First-principles data

According to r²SCAN+rVV10, one CH4 molecule in SiCO glass without hydrogen (carbon content 9 at.%, represented by Si42C10O64) (at rest in the lowest-energy site of one cell, centered 3.34 Å from the nearest atom of the pristine glass, shortest contact H–O 2.77 Å) (remark: the glass is a bond-switching model) has a harmonic wavenumber of the guest with the glass held still (7th highest mode) of 1320 cm-1, a harmonic wavenumber of the guest with the glass held still (8th highest mode) of 1310 cm-1, a harmonic wavenumber of the guest with the glass held still (9th highest mode) of 1310 cm-1, a harmonic wavenumber of the guest with the glass held still (10th highest mode) of 160 cm-1, a harmonic wavenumber of the guest with the glass held still (11th highest mode) of 130 cm-1 and a harmonic wavenumber of the guest with the glass held still (12th highest mode) of 80 cm-1. According to r²SCAN+rVV10, one He atom in amorphous sp²-BN (at rest in the lowest-energy site of one cell, centered 3.14 Å from the nearest atom of the pristine glass, shortest contact He–B 3.14 Å) (remark: the glass is a bond-switching model) has a harmonic wavenumber of the guest with the glass held still (highest mode) of 110 cm-1 and a harmonic wavenumber of the guest with the glass held still (2nd highest mode) of 90 cm-1. At the r²SCAN+rVV10 level, one CH4 molecule in amorphous SiO2 of low density (at one cell's bottleneck, in a ring of 10 Si and 10 O atoms, centred 2.79 Å from the nearest atom of the undisturbed glass, closest contact H to O 2.42 Å, at the transition state) (remark: the glass is a bond-switching model) shows a harmonic wavenumber of the guest with the glass held still (7th highest mode) of 1320 cm-1, a harmonic wavenumber of the guest with the glass held still (8th highest mode) of 1320 cm-1, a harmonic wavenumber of the guest with the glass held still (9th highest mode) of 1310 cm-1, a harmonic wavenumber of the guest with the glass held still (10th highest mode) of 260 cm-1, a harmonic wavenumber of the guest with the glass held still (11th highest mode) of 250 cm-1 and a harmonic wavenumber of the guest with the glass held still (12th highest mode) of 210 cm-1. At the r²SCAN+rVV10 level, one CO molecule in amorphous SiBCN with 8% H (modelled as Si28B24N54C8H10) (at one cell's lowest site, centred 3.14 Å from the nearest atom of the undisturbed glass, closest contact O to H 2.79 Å, at rest) (remark: the glass is a bond-switching model; for the intact gas, which may also react with the glass) shows a harmonic wavenumber of the guest with the glass held still (highest mode) of 2150 cm-1, a harmonic wavenumber of the guest with the glass held still (2nd highest mode) of 150 cm-1, a harmonic wavenumber of the guest with the glass held still (3rd highest mode) of 130 cm-1, a harmonic wavenumber of the guest with the glass held still (4th highest mode) of 90 cm-1, a harmonic wavenumber of the guest with the glass held still (5th highest mode) of 50 cm-1 and a harmonic wavenumber of the guest with the glass held still (6th highest mode) of 30 cm-1.